Compound & System & Method & Remark & Ga 2p3/2 binding energy (referenced to the vacuum level of the adsorbate-free surface, calibrated to one measured line) [eV] \\
\hline
a-InGaZnO$_{4}$ functionalized with OH at 6.9 groups/nm² & Ga atom (in CH4GaO; bonded to C and O, and to 2 O of the surface) of the adsorbed product of the step O-GaMe2* + H2O → O-GaMe(OH)* + CH4 (earlier: GaMe3 binds at O-H and loses Me as CH4), coverage 0.86 per nm² & r2SCAN ΔSCF on r2SCAN+rVV10 geometries & its lab check passed, but had no case like this; one small patch, and a learned potential made the glass; the surface is metastable, as it has a lower form; its calibration, in a metal, may not carry over; the product may have lower forms & 1122.44 \\